DFT results

## adlayer of cod molecules on the (100) surface of rhodium, 1.16 nm² cell, cod: 1,5-cyclooctadiene
RPBE//rev-vdW-DF2 results
remark: not checked against measurements; lies above a mixture of thinner and denser layers in rev-vdW-DF2
average E_ads at 2.6 adsorbates/nm², negative for exothermic adsorption: 0.13 eV